SiO adsorbed on Ni/Si-terminated NiSi(111) by detailed balance with unit sticking on optB88-vdW//rev-vdW-DF2 (remark: the same calculation in rev-vdW-DF2 missed its lab check on binding energies) → log10 of the desorption rate constant in s⁻¹ (200 °C) -13.3, log10 of the desorption rate constant in s⁻¹ (300 °C) -8.0, log10 of the desorption rate constant in s⁻¹ (400 °C) -4.3
cubic ordered Mg$_{0.125}$Zn$_{0.875}$Se [F$\bar{4}$3m], Mg-site Zr, alloy with an ordered atomic arrangement by DD-RSH-CAM → emission width at 300 K (hole capture at charge +1) 0.32 eV
ferroelectric LN [R3c], O-site F, chemical potentials referenced to the elemental phases by HSE06 (remark: not checked against measurements) → formation energy with Fermi level in mid gap -1.81 eV, most stable charge with Fermi level in mid gap 1 e, formation energy with Fermi level at valence band top (charge +1) -4.42 eV, formation energy with Fermi level at valence band top (charge 0) 0.10 eV
gaseous GaMe(iPr), name: isopropyl(methyl)gallium by ωB97M-V without VV10//ωB97X-D3(BJ) → dipole moment 0.51 D
a-Al$_2$O$_3$ slab with 7.2 surface OH per nm², reaction MoCl5 → MoCl4* + Cl* at a full inhibitor layer of acetic acid (bound by AcOH + OH* → C2H3O2* + H2O; 5.4 per nm²), A = 1.11 nm² per cell by r2SCAN+rVV10 (remark: not checked against measurements; from a constrained structure, not a true saddle; one patch of a glass that a learned potential made; the reference layer relaxed to a lower form; the slab has a lower form) → transition-state energy (relative to the separated reactants) 2.63 eV, activation barrier (from the adsorbed state) 3.92 eV, shift of the transition-state energy by the inhibitor (inhibited less uninhibited surface, each at its best site) 4.39 eV
SiHI$_2$* → SiHI* + I* on the Si-terminated NiSi$_2$(111) surface by rev-vdW-DF2 (remark: not checked against measurements) → reaction energy (each species adsorbed separately) -0.09 eV
aqueous conversion of [Cu(C2H4N4)(H2O)2]⁺ (T-shaped, singlet, ligand bound by 1 ring N, protonated at ring N) to [Cu(C2H4N4)(H2O)]⁺ (linear, singlet, ligand bound by 1 ring N, protonated at ring N), balanced by liquid water; ligand, in any protonation state: 3-amino-1,2,4-triazole by LC-ωPBE-D3(BJ)/SMD//B3LYP-D4 with no outer waters (remark: not checked against measurements) → standard Gibbs energy change at 25 °C -7.4 kJ/mol
Cl (Si site) at the Si-term. CoSi$_2$(111)/Si-term. 3C-SiC(111) coincidence interface, most energetically favourable site, 1 impurity atom per 1.10 nm², cell matching 9:13, misorientation 13.9°, strain on SiC 1.5%/1.5% by r2SCAN (remark: an idealized interface, with no sites tried inside the SiC) → shortest Cl-Si distance from the solute 2.19 Å, shortest Cl-Co distance from the solute 2.27 Å, shortest Cl-C distance from the solute 3.01 Å, Bader charge of the Cl solute -0.76 e, Hirshfeld magnetic moment of the Cl solute 0.00 μB, Voronoi volume of the Cl solute 15.9 Å³
a free-standing (001) film of 6 cation layers cut from tetragonal (P42/nmc) HfO2, indexed on a 3.6 × 3.6 × 5.2 Å cell, with 4 H2O taken up on each face per 25 Å² cell by PBEsol on r2SCAN+rVV10 geometries (remark: not checked against measurements) → energy of the crystal that it was cut from relative to the bulk monoclinic (P21/c) phase 134.8 meV per cation
gas-phase reaction InF2Cl → InF2 + Cl by ωB97M(2)//PBE0-D3(BJ) (remark: not checked against measurements) → bond dissociation enthalpy at 298 K 351.1 kJ/mol
amorphous InGaZnO4, O atom (bonded to 1 In and 3 Ga; 3.83 Å from the defect) at interstitial H (charge -1; as H on metal; nearest metals Zn at 1.6 Å, Ga at 1.7 Å, Zn at 3.0 Å, Zn at 3.2 Å and Ga at 3.3 Å) by HSE06 on r2SCAN geometries (remark: such values missed their lab check; a learned potential made the glass; usually not the lowest form at this charge) → quadrupole coupling C_Q of ¹⁷O 1.98 MHz
bare Ru(0001), reaction [C4H10O3P]H* + HfI4 → [C4H10O3P]HfI3* + HI at a full inhibitor layer of butylphosphonic acid (bound by BuPO3H2 → PC4H10O3* + ½ H2; 5.7 per nm²), 1.57 nm² cell by r2SCAN+rVV10 (remark: not checked against measurements; from a constrained structure, not a true saddle; the reference layer relaxed to a lower form) → transition-state energy (relative to the separated reactants) 3.52 eV, activation barrier (from the adsorbed state) 4.05 eV
gas-phase dissociative ionization e⁻ + ZrCl3(NMe2) → ZrCl3⁺ + NMe2 + 2 e⁻ by PBE0-D3(BJ)//ωB97X-D3(BJ) (remark: not checked against measurements) → thermochemical threshold energy at 0 K 11.58 eV
the aqueous cleavage of the Si-N bond of Si(NH2)F2-NH2 (a cluster model of silicon nitride) by HF, 3 further explicit waters, etchant at 1 mol/L, associative path by PBE0-D3(BJ)/SMD//B3LYP-D4 (remark: this method missed its lab check) → Gibbs energy of the reactant complex relative to the separated reactants (25 °C) 21.4 kJ/mol, Gibbs energy of the first transition state relative to the separated reactants (Si-O forms and H transfer, 25 °C) 34.3 kJ/mol, Gibbs energy of the first intermediate relative to the separated reactants (adduct, 25 °C) 10.3 kJ/mol, Gibbs energy of the second transition state relative to the separated reactants (2 H transfers, 25 °C) 15.0 kJ/mol, Gibbs energy of the second intermediate relative to the separated reactants (adduct, 25 °C) -25.8 kJ/mol, Gibbs energy of the third transition state relative to the separated reactants (2 H transfers, 25 °C) -20.9 kJ/mol
imidazole adsorbed on diamond(100)-(2×1), with one H on each dimer atom, intact molecule, surface coverage 0.99 nm^-2 by r2SCAN+rVV10 → shortest nonbonded distance from adsorbate C to surface H 2.63 Å
Si dangling bond (backed by three Si) with added OH near the interface of HfO2 on Si(001), 0.7 Å inside the Si from interface 2, where its bottom (001) surface meets HfO$_2$ by HSE06 (remark: one site in one model; shallow levels aren't counted; a lower structure may be missing; the passivant also bonds to other atoms; a nearby site is lower; a lower state of another sort isn't counted) → stable charge across the gap of Si 0.00 e
cubic elemental silver (Ag) [Fm$\bar{3}$m], B interstitial by PBEsol (remark: not checked against measurements) → formation energy relative to that of B's most stable site 0.00 eV
amorphous 1:3:2 indium-gallium-zinc oxide, Ga atom (bonded to 4 O; 2.38 Å from the defect) at an O vacancy (charge +2; the missing O was bonded to 2 In and 1 Ga; nearest metals Ga at 2.0 Å, Ga at 2.4 Å, In at 2.4 Å, In at 3.0 Å and Ga at 3.0 Å) by r2SCAN (remark: such values missed their lab check; a learned potential made the glass; includes a lasting rearrangement of the glass) → quadrupole coupling C_Q of ⁷¹Ga 20.5 MHz, field-gradient asymmetry η 0.42
gaseous MnCp2, name: bis(cyclopentadienyl)manganese by binary-encounter-Bethe (BEB) theory on Hartree-Fock orbitals with an ωB97M-V threshold (remark: not checked against measurements; its ionization threshold is unsure; Hartree-Fock's electronic state may differ from DFT's; a ground state's spin is unsure) → peak total electron-impact ionization cross section 25.4 Å², electron energy at the peak of the ionization cross section 75 eV
β-silicon carbide, migration of the Ca interstitial, path: the lowest for long-range travel, charge +2 by r2SCAN (remark: not checked against measurements) → migration barrier 1.59 eV
a-Si$_3$N$_4$ surface bearing 4.3 NH$_2$ groups and 4.3 NH groups per nm², reaction [C5H7O2]* + Ru(PhEt)(Et-chd) → [C5H7O2]Ru(PhEt)* + Et-chd (Ru(PhEt)(Et-chd) = (1-ethyl-1,4-cyclohexadiene)(ethylbenzene)ruthenium) at a full inhibitor layer of acetylacetone (enol) (bound by Hacac + NH2* → C5H7O2* + NH3; 3.4 per nm²), A = 1.16 nm² per cell by rev-vdW-DF2//r2SCAN+rVV10 (remark: not checked against measurements; from a constrained structure, not a true saddle; its edge-sharing tetrahedra may be unusually reactive; one patch of a glass that a learned potential made; the products lie above the transition state; the slab has a lower form) → transition-state energy (relative to the separated reactants) 1.40 eV
tetragonal iridium dioxide (IrO$_2$) [P4$_2$/mnm], migration of the Ru interstitial by optB86b-vdW on r2SCAN geometries (remark: not checked against measurements) → migration barrier (along [001]) 0.06 eV, migration barrier (in all three dimensions) 1.41 eV, solution energy at the highest saddle (against bulk Ru) 4.85 eV
Si–N bond cleavage in the silicon oxynitride cluster model Si(OSiH$_3$)(NH$_2$)$_2$-NHSiH$_3$ by HF$_2$⁻ in aqueous solution, 3 additional explicit H₂O, etchant at 1 mol L⁻¹, associative reaction path by LC-ωPBE-D3(BJ)/SMD//B3LYP-D4 (remark: this method missed its lab check) → Gibbs energy of the product complex relative to the separated reactants (25 °C) -40.8 kJ/mol
transition state of the gas-phase reaction Hf(CH3O)(MeCp)2(CH3) + Si(NH2)4 → Hf(NHSi(NH2)3)(CH3O)(MeCp)(CH3) + MeCpH, singlet path; second reactant: a molecular model of an amino group; surface modeled: silicon nitride; MeCpH: 1-methylcyclopentadiene by ωB97X-D3(BJ) (remark: another of the model's groups binds in the highest saddle, which may lie too low) → Hf-C distance (breaking bond) 3.31 Å, Hf-C Mayer bond order (breaking bond) 0.34, H-N distance (breaking bond) 1.35 Å, H-N Mayer bond order (breaking bond) 0.35, Hf-N distance (forming bond) 2.25 Å, Hf-N Mayer bond order (forming bond) 0.62
the aqueous half-reaction [VF2(H2O)4]⁺ + e⁻ ⇌ [VF2(H2O)4] by ωB97M-V/C-PCM//B3LYP-D4 with no outer waters and a literature proton hydration energy (remark: the same calculation in ωB97M-V/SMD missed its lab check) → standard reduction potential vs SHE -0.54 V
reaction SiN(C(CH3)(NCH(CH3)2))(CH(CH3)2)* → iPr-amd* + Si* on Si-terminated CoSi2(111), iPr-amd: N,N'-diisopropylacetamidinate by harmonic transition-state theory on RPBE//rev-vdW-DF2 (remark: a much lower path may exist) → log10 of the forward rate constant in s⁻¹ (200 °C) -8.4, log10 of the forward rate constant in s⁻¹ (300 °C) -4.6, log10 of the forward rate constant in s⁻¹ (400 °C) -2.0, log10 of the backward rate constant in s⁻¹ (300 °C, per site at unit coverages) 5.2
an isolated pair of neutral Al and Hf atoms, lowest electronic state found, classical scattering by the repulsive part of the potential, by centre-of-mass energy by scalar-relativistic CCSD(T) (remark: not checked against measurements; less sure, as one determinant describes the pair poorly) → momentum-transfer cross section (at 100 eV) 3.93 Å², momentum-transfer cross section (at 300 eV) 2.33 Å², momentum-transfer cross section (at 1000 eV) 1.18 Å², momentum-transfer cross section (at 3000 eV) 0.596 Å²
B4 zinc(II) oxide, Zn-site As, q = +3, n$_{def}$ = 1 × 10²⁰ cm⁻³, no scattering by free carriers by PBEsol (partly with r2SCAN force constants) + T-matrix and Boltzmann transport (remark: the same calculation in r2SCAN missed its lab check on dopants that give free carriers; the defect's scattering is probably a little low) → lattice thermal conductivity at 300 K (perpendicular to c) 25.2 W/(m K), lattice thermal conductivity at 300 K (along c) 26.8 W/(m K)
reaction cyclo[C(CHC)CCCHCH]* → cyclo[CCCCHCH]* + CHC* on Al-terminated RuAl(100) by optB88-vdW//rev-vdW-DF2 (remark: the same calculation in rev-vdW-DF2 missed its lab check) → activation barrier from the adsorbed reactant 1.66 eV
amorphous In-Ga-Zn oxide (In:Ga:Zn = 2:1:1), O atom (bonded to 2 In and 2 Zn; 2.61 Å from the defect) at an O vacancy holding two H (charge 0; as two H on metals; the missing O was bonded to 1 In, 1 Ga and 2 Zn; nearest metals In at 1.9 Å, Ga at 2.0 Å, Zn at 2.1 Å, Zn at 2.2 Å and Zn at 3.6 Å) by LAK on r2SCAN geometries (remark: such values missed their lab check; a learned potential made the glass) → quadrupole coupling C_Q of ¹⁷O -2.35 MHz
fragmentation pathway [VOF$_3$]⁺ → VOF$_2$ + [F]⁺ (gas phase) by ωB97M-V//ωB97X-D3(BJ) (remark: not checked against measurements) → dissociation energy at 0 K 9.17 eV
1L-GeSe in the SnS-type phase, in a form with no polar shift, on its own relaxed lattice by PBEsol (remark: not checked against measurements) → energy relative to the polar form 18.37 meV per 4-atom cell